r²SCAN+rVV10 on rev-vdW-DF2 geometries run on bare anatase TiO2(101), ordered monolayer of the thiol C6HF5S (R-SH → RS* + H*, R = pentafluorophenyl, H* on a surface anion), 3.45 molecules per nm², 2 per cell (remark: this kind of calculation missed its lab check; such changes were mostly too negative) finished: vacuum level shift ΔE_vac on coating, excluding band bending = 0.90 eV
DD-PBE0 on HSE06 geometries run on o-hafnium(IV) oxide (space group #29), Zr incorporated on the Hf sublattice, charge -1, spin 1/2, about C1 symmetry, nucleus: O with 3 Hf at 2.12 to 2.24 Å and 1 Zr at 2.22 Å, 2.22 Å from the atom with the most spin (remark: the electron may be partly the host's own) finished: isotropic ¹⁷O hyperfine constant A_iso = -5.36 MHz, anisotropic part b of the ¹⁷O hyperfine interaction (A∥ = a_iso + 2b) = -5.47 MHz, ¹⁷O quadrupole coupling constant = 1.25 MHz, Voronoi spin population of the atom = 0.069 electrons
r²SCAN+rVV10 run on dicobalt hexacarbonyl tert-butylacetylene adsorbed on bare Pt(111), coverage 0.94 per nm², intact (remark: the program warned about an electronic state; partly dissociated, with a bond stretched by over 18%; at best metastable, as a reacted form is lower in r2SCAN+rVV10) finished: shortest Co-Pt bond length between adsorbate and surface = 2.73 Å, shortest C-Pt bond length between adsorbate and surface = 1.97 Å, largest Δr(Co–C) upon adsorption = 1.569 Å, largest change in Co-Co bond length on adsorption = 0.274 Å, largest Δr(C–H) upon adsorption = 0.067 Å
PBEsol + defect scattering theory run on PdSi (space group Pnma), rearranged defect that replaces one Si with C (remark: not checked against measurements; less reliable, as a host atom has left its site) finished: direction-averaged residual resistivity per atomic percent in the dilute limit = 45.1 μΩ cm per at.%
DD-RSH-CAM run on calcium difluoride (space group #225), Ba incorporated on the Ca sublattice (remark: the host's gap may be too wide; the carriers may be the host's own) finished: (0/−) thermodynamic transition level above the valence band edge = 12.36 eV, (0/−) thermodynamic transition level below the conduction band edge = 0.98 eV
DD-PBE0 on HSE06 geometries run on 4H-carborundum (space group #186), Be-Cl pair (Be_Si–Cl_C), 4H polytype, charge 0, spin 1/2, on the hexagonal site of C and the quasi-cubic site of Si, about C1 symmetry finished: total net spin on beryllium atoms = 0.00 electrons, total net spin on carbon atoms = 0.28 electrons, total net spin on chlorine atoms = 0.02 electrons, total net spin on silicon atoms = 0.70 electrons
rev-vdW-DF2 run on SiH3 adsorbed on Si-terminated tetragonal MoSi2(112) precovered with 3.6 (Cp) per nm², 1.65 nm² cell (remark: this method missed its lab check on clean surfaces; the layer rearranges into a higher form than its reference, and a lower one may exist; the search may have missed a lower arrangement of the layer) finished: E_f (vs. SiH4(g), H2(g)) = -0.23 eV
HSE06 ΔSCF on r²SCAN+rVV10 geometries run on beta-Ga2O3 (010) (clean surface), O atom (bonded to H and C, and to Ga of the surface; donating an H bond to O) of intact adsorbed EtOH, coverage 0.73 per nm² (remark: its lab check passed, but had no case like this; the surface is metastable, as it has a lower form) finished: O 1s binding energy (referenced to the vacuum level of the adsorbate-free surface, calibrated to one measured line) = 538.76 eV, EB(O 1s) − EB(substrate O 1s) = 2.47 eV